Calculations on LiBeSb in P63mc with GGA-PBEsol yield a density of 4.63 g/cm³.
Calculations on TaNbSe₂S₄ in P2₁/m, no. 11 with r²SCAN+rVV10 yield a calculated band gap of 0.0 eV.
With GGA-PBEsol, we obtain for KPb2 in Fd-3m a logarithmic mean energy of the phonons that couple of 5.6 meV, a London penetration depth without defects of 42 nm, a coherence length without defects of 401 nm, a spread of the superconducting gap over the Fermi surface of 34 % and a product of λ and the phonons' mean square energy of 30 meV².
Calculations on 2H-WSeS with r²SCAN yield an electron effective mass of 0.53 m_e.